Computed values

## tungsten diarsenide (#139)
PBE+D3(BJ) results
remark: doubtful: it relaxed to a cell whose proportions differ from the given one's by over 8%
energy of formation: 0.2 eV/atom

## WGeO4 (#119)
PBE results
energy of formation: -1.7 eV/atom

## LaYGa2O6 (#121)
PBEsol results
energy of formation: -2.8 eV/atom

## Ru2CoNiSi8 (P2/m)
PET-OMat-S (machine-learned potential) results
energy of formation: -0.3 eV/atom

## RuNbO4 (#119)
RPBE results
remark: doubtful: it includes the strain energy of another functional's geometry
energy of formation: -1.6 eV/atom

## TiSi3C3Sn (#156)
LDA results
remark: doubtful: it includes the strain energy of another functional's geometry
energy of formation: 0.0 eV/atom

## KAs4O6I (#191)
PBEsol results
remark: doubtful: it includes the strain energy of another functional's geometry
energy of formation: -1.3 eV/atom

## La2TiVO6 (P4/mmm)
PBE results
energy of formation: -3.1 eV/atom

## CoCu (Pm-3m)
PET-OMat-S (machine-learned potential) results
energy of formation: 0.3 eV/atom

## Pd3NiGe2Si2 (#6)
TPSS results
energy of formation: -0.4 eV/atom

## NbMoS4 (#187)
rev-vdW-DF2 results
energy of formation: -1.1 eV/atom

## Sr2HfZrO6 (#127)
PBE results
remark: doubtful: it includes the strain energy of another functional's geometry
energy of formation: -3.4 eV/atom

## Sr4ScNbSe8 (#12)
PBEsol results
remark: doubtful: it includes the strain energy of another functional's geometry
energy of formation: -1.5 eV/atom

## BaSrPb2O6 (#123)
PBE results
remark: doubtful: it includes the strain energy of another functional's geometry
energy of formation: -1.6 eV/atom

## Sr2SnTiO6 (#123)
optB88-vdW results
remark: doubtful: it includes the strain energy of another functional's geometry
energy of formation: -3.0 eV/atom

## Li4Br3Cl (#221)
PBE results
energy of formation: -1.7 eV/atom

## ZnTiWO6 (#8)
r2SCAN results
remark: doubtful: it includes the strain energy of another functional's geometry
energy of formation: -2.4 eV/atom

## Ba2Cu3O4Cl2 (#139)
LDA results
energy of formation: -1.8 eV/atom

## Hf3CN2 (#12)
PET-MAD-S 1.6 (machine-learned potential) results
energy of formation: -1.7 eV/atom

## HfZr3CN3 (#38)
PBE results
remark: doubtful: it includes the strain energy of another functional's geometry
energy of formation: -1.6 eV/atom

## Al3B5N8 (Cm)
PET-MAD-S 1.6 (machine-learned potential) results
energy of formation: -1.1 eV/atom

## Pb2ScBiO6 (P4/mmm)
WC results
remark: doubtful: it includes the strain energy of another functional's geometry
energy of formation: -1.7 eV/atom

## La6Mn23C (#225)
PBE results
energy of formation: 0.3 eV/atom

## L21 Ru2FeSn
PBE results
remark: doubtful
energy of formation: 0.0 eV/atom

## Y2InGaS6 (#187)
LDA results
energy of formation: -1.4 eV/atom

## ZnPbSn2O6 (#8)
PBE results
energy of formation: -1.4 eV/atom

## scandium orthotantalate (#115)
r2SCAN results
remark: doubtful: it includes the strain energy of another functional's geometry
energy of formation: -3.4 eV/atom

## GeSiCSn (P3m1)
PBEsol results
energy of formation: 0.5 eV/atom

## Mn7Fe4CuO16 (#21)
PBE+U results
energy of formation: -1.8 eV/atom

## CoV2 (#225)
MACE-MPA-0 (machine-learned potential) results
energy of formation: 0.3 eV/atom

## TaMoS2Te2 (#156)
r2SCAN+D3(BJ) results
energy of formation: -0.7 eV/atom

## CdHg4Te5 (#119)
PBE results
energy of formation: -0.2 eV/atom